## α-cristobalite SiO2(101) with 4.9 single silanols per nm², band of the O-H stretch of OH bonded to Si (2 modes per cell) at the reacting site after the step Ga-O-H* + HfCl4 → Ga-O-HfCl3* + HCl (earlier: GaMe3 binds at O-H and loses Me as CH4, then H2O replaces the grafted group's Me with OH, releasing CH4 (twice)), 1.6 nm² cell
r2SCAN+rVV10 results
remark: such values missed their lab check in r2SCAN+rVV10; the product may have lower forms
harmonic wavenumber (intensity-weighted mean): 3810 cm-1
anharmonic wavenumber (Morse estimate): 3624 cm-1
harmonic wavenumber with D in place of H: 2775 cm-1